1. Gd2S5Sn [Pbam], Hf substituting for Gd (Hf_Gd), sublattice concentration 1/8: TM (remark: doubtful) net spin moment of the cell 48.99 μB, largest spin moment on one atom 6.751 μB
2. Ge6Se8Sn, As substituting for Se (As_Se) (site 4 of 4) in a sheet, sublattice concentration 1/16: HSE net spin moment of the cell 1 μB, largest spin moment on one atom 0.160 μB
3. CCdN2 [R-3m], Ge substituting for N (Ge_N), 3.85% Ge-doped: SOGGA11 net spin moment of the cell 1 μB, largest spin moment on one atom 0.196 μB
4. CsLiMgS2 [I-4m2], neutral vacant Cs site (Va_Cs), supercell size: 25 atoms: optPBE-vdW net spin moment of the cell 0.951 μB, largest spin moment on one atom 0.083 μB
5. Br2CoO3Sb2, Cl substituting for O (Cl_O) (site 2 of 2) in a sheet, sublattice concentration 1/12: r²SCAN (remark: not the ground state) net spin moment of the cell 11 μB, largest spin moment on one atom 2.526 μB
6. α-Ge3N4, Cr substituting for Ge (Cr_Ge) (site 2 of 2), sublattice concentration 1/12: DFT-LDA net spin moment of the cell 2 μB, largest spin moment on one atom 1.922 μB
7. BiMg3Pt12 [P4/mmm], Ni substituting for Pt (Ni_Pt) (site 3 of 5), sublattice concentration 1/24: r2SCAN+rVV10 (remark: doubtful) net spin moment of the cell 1.76 μB
8. LaLuO3 [P6_3/mmc], neutral vacant Lu site (Va_Lu), supercell size: 30 atoms: v2-sregTM net spin moment of the cell 2.998 μB, largest spin moment on one atom 0.552 μB
9. rock-salt MgSe, Ge substituting for Se (Ge_Se), sublattice concentration 1/27: r²SCAN net spin moment of the cell 2 μB, largest spin moment on one atom 0.759 μB
10. CoO2Rb5Te [P4/mmm], neutral vacant Rb site (Va_Rb) (10-fold site), supercell size: 36 atoms: HSE net spin moment of the cell 9 μB
11. BeCl4Cu2 [I-42m], neutral vacant Be site (Va_Be), supercell size: 35 atoms: GGA-PBEsol net spin moment of the cell 1.929 μB, largest spin moment on one atom 0.158 μB
12. β-MgMoO4 [C2/m], Mn substituting for Mo (site 2 of 2), 1 in 4: GGA-PBEsol net spin moment of the cell 1 μB, largest spin moment on one atom 0.688 μB
13. elpasolite-type F6FeK2Li [Fm-3m], Cl substituting for F (Cl_F), sublattice concentration 1/24: r²SCAN net spin moment of the cell 20 μB, largest spin moment on one atom 4.161 μB
14. NaN3 [R-3m], neutral Na vacancy, 32-atom cell: DFT-LDA (remark: doubtful: the moment doesn't fit the electron count, so bands are partly filled on this k-mesh) net spin moment of the cell 0.895 μB, largest spin moment on one atom 0.066 μB
15. BLiMgN2 [I-4m2], neutral vacant Mg site (Va_Mg), supercell size: 45 atoms: GGA-PBEsol (remark: doubtful) net spin moment of the cell 0.500 μB, largest spin moment on one atom 0.034 μB
16. BiHf2NaO6 [C2/m], Lu substituting for Hf (Lu_Hf), sublattice concentration 1/6: r2SCAN+D3(BJ) net spin moment of the cell 1 μB, largest spin moment on one atom 0.272 μB
17. BiN9 [P-1], C substituting for N (C_N) (site 1 of 9), sublattice concentration 1/36: PBEsol+D3(BJ) net spin moment of the cell 1 μB, largest spin moment on one atom 0.328 μB
18. CoCs2FS2 [P-3m1], neutral vacant S site (Va_S), supercell size: 24 atoms: r2SCAN+rVV10 (remark: doubtful) net spin moment of the cell 2 μB, largest spin moment on one atom 0.752 μB
19. GeSi8Sn3 [P3m1], P substituting for Si (P_Si) (site 6 of 8), sublattice concentration 1/24: r²SCAN (remark: doubtful) net spin moment of the cell 0.333 μB, largest spin moment on one atom 0.015 μB
20. O3SnSr [P2_1/m], neutral vacant Sr site (Va_Sr), supercell size: 30 atoms: r2SCAN+D3(BJ)-ATM net spin moment of the cell 2 μB, largest spin moment on one atom 0.572 μB
21. As7B3Ga4 [Cm], Zn substituting for Ga (Zn_Ga) (site 3 of 4), sublattice concentration 1/12: GGA-PBEsol (remark: doubtful) net spin moment of the cell 0.239 μB, largest spin moment on one atom 0.023 μB
22. α-BeO, P substituting for O (P_O), 2.78% P-doped: TPSS net spin moment of the cell 0.999 μB, largest spin moment on one atom 0.330 μB
23. Cs2H6LiMn [P-3], neutral H interstitial (H_i), supercell size: 30 atoms: r²SCAN net spin moment of the cell 5 μB, largest spin moment on one atom 2.083 μB
24. Mo2Se8VW [Pmm2], neutral W interstitial (W_i), supercell size: 24 atoms: HSE12s net spin moment of the cell 4.302 μB, largest spin moment on one atom 2.224 μB
25. BaGa [R-3m], neutral O interstitial (O_i), supercell size: 28 atoms: GGA-PBEsol (remark: doubtful: the moment doesn't fit the electron count, so bands are partly filled on this k-mesh) net spin moment of the cell 0.717 μB, largest spin moment on one atom 0.013 μB
26. I [C2], neutral vacancy (Va_I) (site 3 of 4), supercell size: 24 atoms: optPBE-vdW net spin moment of the cell 0.921 μB, largest spin moment on one atom 0.096 μB
27. HfSHBr, Nb substituting for Hf in a sheet, 1 in 9: DFT-LDA net spin moment of the cell 1 μB, largest spin moment on one atom 0.558 μB
28. WMo2VTe8 [P3m1], neutral Te vacancy (site 6 of 8), 36-atom cell: r2SCAN+rVV10 net spin moment of the cell 5 μB, largest spin moment on one atom 1.983 μB
29. AlGaN4Sc2 [Cm], Si substituting for Al (Si_Al), sublattice concentration 1/4: GGA-PBEsol (remark: doubtful: the moment doesn't fit the electron count, so bands are partly filled on this k-mesh) net spin moment of the cell 0.662 μB, largest spin moment on one atom 0.059 μB
30. InAl5P3Sb3 [P3m1], Zn substituting for In, 1 in 4: mBEEF (remark: doubtful: the moment doesn't fit the electron count, so bands are partly filled on this k-mesh) net spin moment of the cell 0.556 μB, largest spin moment on one atom 0.060 μB
31. CrLiS2 [C2/m], neutral Li interstitial (Li_i), supercell size: 32 atoms: GGA-PBEsol (remark: doubtful) net spin moment of the cell 0.162 μB, largest spin moment on one atom 2.489 μB
32. Al5Mn2V [I4/mmm], Cd substituting for Mn (Cd_Mn), sublattice concentration 1/8: GGA-PBEsol (remark: doubtful) net spin moment of the cell 13.55 μB